Computed values

When tetragonal Ag8P (110) in I4/mmm, tetragonal (12.1 Å slab) is calculated with HSE06, the computed band gap is 0.00 eV.
When rhombohedral AlGa4P5 (11-20) in R3m, rhombohedral (3.8 Å slab) is calculated with HSEsol, the computed band gap is 2.65 eV.